Simulation summary

According to RPA+ on r2SCAN's orbitals, diffusion of the F_O-V_O complex in tetragonal zirconium oxide (q = +1) (remark: At the highest saddle the closed shell isn't the lowest electronic state; r2SCAN's gap at that k-point is only 0.30 eV in one structure, and the RPA is unsure at small gaps; this method missed its lab check) has a migration energy barrier E_m within the (0 0 1) plane of 1.77 eV.
At the r2SCAN level, a disordered solid solution of ScxAl1−xN (x = 0.969) (space group Fm-3m, no. 225) shows an alloy mixing energy E_mix of 15.0 meV per atom, an interaction parameter Ω of 1.006 eV per shared site, a calculated density of 4.30 g/cm^3 and an excess volume relative to Vegard's law of 0.2 %.
At the RPA+ on r2SCAN's orbitals level, Cl migration by the interstitial mechanism in MoS2 (bulk 2H, charge -1) (remark: r2SCAN's barrier changed by -0.26 eV from the smaller supercell to the larger, so it may not be converged in the cell's size; r2SCAN's gap at that k-point is only 0.27 eV in one structure, and the RPA is unsure at small gaps; this method missed its lab check) shows a migration energy barrier E_m within the (0 0 1) plane of 1.23 eV.
According to r2SCAN+rVV10, the (10-11) surface of antarcticite (CaCl2·6H2O) (outermost layer H, subsurface H, O and H, from the bulk band edges) has an IP of 7.0 eV.